compound, symmetry, method, result
SrNiCuZn, "R3m, #160", PET-OMat-S (machine-learned potential), Hill shear modulus 23.82 GPa; Young's modulus E in the Hill approximation 62.33 GPa; C11 123.2 GPa; C12 54.90 GPa; C13 19.10 GPa; C33 79.50 GPa
Rb2SrMgSb2, "P-4m2, #115", PET-OMAD-S (machine-learned potential), Hill shear modulus 10.01 GPa; Young's modulus E in the Hill approximation 25.53 GPa; C11 33.03 GPa; C12 12.38 GPa; C13 12.32 GPa; C33 30.47 GPa
TiMnRhSn, "F-43m, #216", DFT (LDA), Hill shear modulus 97.55 GPa; Young's modulus E in the Hill approximation 254.8 GPa; C11 341.7 GPa; C12 157.7 GPa; C44 101.5 GPa; Hill-averaged Poisson ratio 0.306
MgPb4Te3SSe, Cm, PET-OMAD-S (machine-learned potential), Hill shear modulus 21.17 GPa; Young's modulus E in the Hill approximation 54.70 GPa; highest phonon frequency at q = 0 for the cell used in the calculation 188.6 cm⁻¹; formation energy referenced to the C2/m phases of MgPb4S4Se and MgPb4Te4Se 13.64 meV/atom; Hill-averaged Poisson ratio 0.292; polycrystalline P-wave velocity 3.064 km/s
TiAg2In4, "P4/mmm, #123", PET-MAD-S 1.6 (machine-learned potential), Hill shear modulus 24.18 GPa; Young's modulus E in the Hill approximation 65.25 GPa; C11 108.5 GPa; C12 53.00 GPa; C13 55.30 GPa; C33 104.9 GPa
ordered CdS0.2Se0.8, "R3m, #160", SevenNet-l3i5+D3(BJ) (machine-learned potential), Hill shear modulus 12.66 GPa; Young's modulus E in the Hill approximation 35.08 GPa; C11 72.10 GPa; C12 42.26 GPa; C13 38.45 GPa; C33 74.75 GPa
CuBS2, "I-42d, #122", PET-OMAD-S (machine-learned potential), Hill shear modulus 63.28 GPa; Young's modulus E in the Hill approximation 161.8 GPa; C11 183.7 GPa; C12 94.92 GPa; C13 92.88 GPa; C33 168.3 GPa
TiVPd2Si4, "P4/mmm, #123", PET-OMat-S (machine-learned potential), Hill shear modulus 30.06 GPa; Young's modulus E in the Hill approximation 84.61 GPa; C11 170.8 GPa; C12 158.5 GPa; C13 122.7 GPa; C33 219.0 GPa